Calculated properties

Ru3Ag2Co7 (P3m1) was studied in PBEsol, where its computed VBM–CBM gap equals 0.00 eV.